DFT results

1. hexafluoroacetylacetone (enol) adsorbed on bare Co(0001), adsorbed as the whole molecule, 0.68 per square nanometre: vdW-DF2 shortest bond length between an C atom of the adsorbate and an Co atom of the surface 2.06 Å